Simulation summary

When MgCrP4O12 (space group C2/c) is calculated with r²SCAN+U, the volumetric mass density is 2.99 g cm⁻³ and the energy relative to competing phases is 35 meV atom⁻¹.

We ran DFT-r2SCAN on Mg2Sc2O5 (space group P-3) and found that its volumetric mass density is 3.72 g cm⁻³, its energy relative to competing phases is 67 meV atom⁻¹ and its atomisation energy per atom is 6.25 eV atom⁻¹.

We ran r²SCAN+U on CuMgV2O6 (space group P2_1/c) and found that its volumetric mass density is 4.32 g cm⁻³ and its energy relative to competing phases is 17 meV atom⁻¹.

We ran DFT-r2SCAN on V3MoAl2C2 (space group P63/mmc) and found that its volumetric mass density is 5.56 g cm⁻³, its energy relative to competing phases is 57 meV atom⁻¹, its atomisation energy per atom is 5.75 eV atom⁻¹ and its DOS at the Fermi level is 0.48 per eV per atom.